Computed values

r2SCAN predicts that Co4Ni5 in I4/mmm has an ε″ (interband, 3 eV) of 14 and an ε″ (interband, 5 eV) of 4.0.

r2SCAN+rVV10 predicts that rhombohedral SrLaTeSe in R3m, no. 160 has an ε″ (interband, 3 eV) of 2.0 and an ε″ (interband, 5 eV) of 6.8.